Computed values

CsMgBr3 (space group P63/mmc, #194) by DFT-HSE06 -> density 3.856 g/cm^3, average nearest-neighbor distance ⟨dNN⟩ 2.914 angstrom, length of lattice vector a 7.761 angstrom, unit cell dimension c 6.554 angstrom, average of the 2 shortest interatomic distances from the Br site 2.672 angstrom